SevenNet-0 (machine-learned potential) run on MgZnGa4N4F4 (F-43m) (remark: without LO-TO splitting) finished: highest zone-center phonon frequency = 610 cm⁻¹
DFT (LDA) run on Ga₃PAs₂ (P3m1) (remark: without LO-TO splitting) finished: highest zone-center phonon frequency = 369 cm⁻¹